Simulation summary

Task: estimate the r2SCAN+rVV10 result for a surface N atom (bonded to Si, and to Mo of the adsorbate; 1.1 Å above the adsorbate-free surface's top heavy atom) beside reacted MoF6 (split into F3Mo (on N) and 3 × F (on Si)) on pristine β-Si3N4(0001) (0.67 nm⁻² coverage) (remark: the surface is metastable, as it has a lower form; other products may be lower).
Answer: bond length N-Si 1.81 Å and bond length N-Mo (to the adsorbate) 1.68 Å

Task: estimate the DFT-r2SCAN result for a Si–N defect pair (SiIn–NP) in cubic indium phosphide in F-43m (defect charge +1, point group C3v).
Answer: bond length N-Si (at the defect, 64-site cell, one k-point) 1.793 Å and net spin moment 0 μB